Q: What does DFT (r2SCAN) give for hexagonal Sn2Te [P6_3/mmc]?
A: The volumetric mass density is 6.623 g cm⁻³, the average distance from each atom to its closest neighbor is 3.143 Å, the a is 4.908 Å, the length of lattice vector c is 8.774 Å and the ⟨dNN⟩ (Sn site, 7-fold coordination) is 3.164 Å.

Experiment gives TeF6 (Im-3m) a density of 3.16 g/cm³ (cubic, 233 K, X-ray lattice constant) and a = 6.33 Å (cubic, 233 K).
Task: estimate the HSE06+D3 result for bcc tellurium(VI) fluoride [Im-3m] (remark: doubtful: two programs disagree under rev-vdW-DF2).
Answer: volumetric mass density 3.137 g cm⁻³, average distance from each atom to its closest neighbor 1.827 Å, a 6.347 Å and ⟨dNN⟩ (Te site, 6-fold coordination) 1.827 Å

Task: estimate the DFT (r2SCAN) result for orthorhombic CdLuNO [Pmma].
Answer: volumetric mass density 8.640 g cm⁻³, average distance from each atom to its closest neighbor 2.187 Å, a 4.834 Å, lattice constant b 4.005 Å, length of lattice vector c 6.301 Å and ⟨dNN⟩ (Cd site, 5-fold coordination) 2.313 Å

Task: estimate the DFT (r2SCAN) result for tetragonal AgCdTiZn [P4mm].
Answer: volumetric mass density 8.167 g cm⁻³, average distance from each atom to its closest neighbor 2.780 Å, a 2.914 Å, length of lattice vector c 7.984 Å and ⟨dNN⟩ (Cd site, 12-fold coordination) 2.977 Å